{"formula": "h-BN", "sg": "P63/mmc", "case": "P-on-N substitution", "xc": "r²SCAN+rVV10 with HSE06 band edges", "no. of unpaired electrons for defect charge +1": 1, "no. of unpaired electrons for defect charge 0": 0.00, "no. of unpaired electrons for defect charge -1": 1, "no. of unpaired electrons for defect charge -2": 0.00}
{"formula": "rhombohedral ZrS2 (zirconium sulfide)", "sg": "R-3m", "case": "Co-on-Zr substitution", "xc": "r²SCAN+rVV10 with HSE06 band edges", "no. of unpaired electrons for defect charge +1": 0.00, "no. of unpaired electrons for defect charge 0": 1, "no. of unpaired electrons for defect charge -1": 0.00}
{"formula": "orthorhombic Ba2BN2F", "sg": "Pnma", "case": "vacancy on the Ba sublattice, site 4c at 0.18 0.25 0.51", "xc": "r²SCAN with HSE06 band edges", "no. of unpaired electrons for defect charge -1": 1, "no. of unpaired electrons for defect charge -2": 0.00}
{"formula": "double perovskite MgLa2GeO6", "case": "vacancy on the La sublattice", "xc": "r²SCAN with HSE06 band edges", "no. of unpaired electrons for defect charge +3": 0.00, "no. of unpaired electrons for defect charge +1": 0.00, "no. of unpaired electrons for defect charge -2": 1, "no. of unpaired electrons for defect charge -3": 0.00}
{"formula": "monoclinic CaBi2O4 (calcium bismuth oxide)", "sg": "C2/c", "case": "Ca on the Bi site, site 8f at 0.08 0.26 0.99", "xc": "r²SCAN with HSE06 band edges", "no. of unpaired electrons for defect charge +1": 0.00, "no. of unpaired electrons for defect charge 0": 1, "no. of unpaired electrons for defect charge -1": 0.00}
{"formula": "BaCuSF", "sg": "P4/nmm", "case": "Ba on Cu's site", "xc": "r²SCAN with HSE06 band edges", "no. of unpaired electrons for defect charge +1": 0.00, "no. of unpaired electrons for defect charge 0": 1, "no. of unpaired electrons for defect charge -1": 0.00}
{"formula": "cubic Cd4Al6MoO16 (cadmium aluminum molybdenum oxide)", "sg": "I-43m", "case": "In-on-Cd substitution", "xc": "r²SCAN with HSE06 band edges", "no. of unpaired electrons for defect charge +1": 0.00, "no. of unpaired electrons for defect charge 0": 1, "no. of unpaired electrons for defect charge -1": 0.00}
{"formula": "rhombohedral CaSc2TiO6 (calcium scandium titanium oxide)", "sg": "R3", "case": "Mn-on-Sc substitution, site 3a at 0 0 0.22", "xc": "r²SCAN with HSE06 band edges", "remark": "further charges may be stable", "no. of unpaired electrons for defect charge +2": 2, "no. of unpaired electrons for defect charge +1": 3, "no. of unpaired electrons for defect charge 0": 4, "no. of unpaired electrons for defect charge -1": 5}